{"compound": "rhombohedral NiSnB2O6", "space_group": "R-3", "method": "r²SCAN", "mass density [g cm⁻³]": 5.19, "decomposition energy ΔEd (compound minus competing phases) [meV per atom]": -30, "cohesive energy [eV per atom]": 5.84}
{"compound": "tetragonal thulium copper arsenide TmCuAs2", "space_group": "P4/nmm", "method": "GGA-PBE", "heat of formation [eV per atom]": -0.8}
{"compound": "triclinic Sc4S6O23", "space_group": "P1", "method": "r²SCAN", "net magnetization [μB per atom]": 0.0}
{"compound": "rhombohedral Bi6Ca3Te2Cl8", "space_group": "R-3m", "method": "HSE", "calculated direct band gap [eV]": 1.82}
{"compound": "monoclinic TiPO4F", "space_group": "C2/c", "method": "r²SCAN+rVV10", "volume per atom [Å³/atom]": 12}
{"compound": "ZnIn2Se4", "space_group": "I-4", "method": "r²SCANh", "calculated energy band gap [eV]": 2.0, "lab value": "band gap = 1.82 eV (defect chalcopyrite, 298 K)"}
{"compound": "ZrTiAs", "space_group": "Pnma", "method": "GGA-PBEsol", "mass density [g cm⁻³]": 6.89, "total density of states (TDOS) at EF [per eV per atom]": 0.94}
{"compound": "AgCdO2", "space_group": "C2/m", "method": "r²SCAN", "volume per atom [Å³/atom]": 13}
{"compound": "tetragonal sodium nickel iron oxide Na2NiFeO4", "space_group": "I-4", "method": "r²SCAN+U", "heat of formation [eV per atom]": -1.5}
{"compound": "hexagonal thallium iridium sulfide TlIrS2", "space_group": "P6_3/mmc", "method": "r²SCAN+rVV10", "mass density [g cm⁻³]": 9.52, "decomposition energy ΔEd (compound minus competing phases) [meV per atom]": 29, "cohesive energy [eV per atom]": 4.48}
{"compound": "orthorhombic CoSi2O5", "space_group": "Cccm", "method": "r²SCAN+U", "decomposition energy ΔEd (compound minus competing phases) [meV per atom]": 35}
{"compound": "orthorhombic rhodium antimonide Rh2Sb", "space_group": "Pnma", "method": "r²SCAN", "bulk modulus K [GPa]": 183}
{"compound": "trigonal Li2PSe3", "space_group": "P-31m", "method": "GGA-PBE", "volume per atom [Å³/atom]": 21}
{"compound": "trigonal cesium manganese copper arsenide CsMnCu3As2", "space_group": "P-3m1", "method": "r²SCAN+rVV10", "net magnetization [μB per atom]": 0.0}
{"compound": "monoclinic Sr(OH)Cl·2H2O", "space_group": "Cm", "method": "r²SCAN+rVV10", "mass density [g cm⁻³]": 2.43, "decomposition energy ΔEd (compound minus competing phases) [meV per atom]": 25, "cohesive energy [eV per atom]": 3.94}
{"compound": "tetragonal intermetallic Ti2NbRu", "space_group": "P4/mmm", "method": "GGA-PBEsol", "mass density [g cm⁻³]": 7.79, "total density of states (TDOS) at EF [per eV per atom]": 1.03}
{"compound": "HgCdO2", "space_group": "Cm", "method": "r²SCAN", "calculated energy band gap [eV]": 0.8}
{"compound": "tetragonal calcium cobalt iron oxide Ca3Co3Fe2O12", "space_group": "I4_1/acd", "method": "r²SCAN+U", "G-modulus [GPa]": 70, "modulus of elasticity [GPa]": 179}
{"compound": "orthorhombic intermetallic ScNiAl4", "space_group": "Cmcm", "method": "r²SCAN", "G-modulus [GPa]": 65, "modulus of elasticity [GPa]": 161}
{"compound": "RbGaH2", "space_group": "Pnma", "method": "HSE", "heat of formation [eV per atom]": -0.2}
{"compound": "Li2PbOs2O7", "space_group": "I4/mmm", "method": "r²SCAN", "net magnetization [μB per atom]": 0.0}
{"compound": "cubic intermetallic Cs2AgAu", "space_group": "Fm-3m", "method": "r²SCAN+rVV10", "volume per atom [Å³/atom]": 39}
{"compound": "BaB2O3F2", "space_group": "P31m", "method": "r²SCAN", "mass density [g cm⁻³]": 4.67, "decomposition energy ΔEd (compound minus competing phases) [meV per atom]": 16, "cohesive energy [eV per atom]": 6.24}
{"compound": "orthorhombic Pt5S2Br6", "space_group": "Immm", "method": "r²SCAN+rVV10", "mass density [g cm⁻³]": 8.19, "decomposition energy ΔEd (compound minus competing phases) [meV per atom]": 49, "cohesive energy [eV per atom]": 3.84}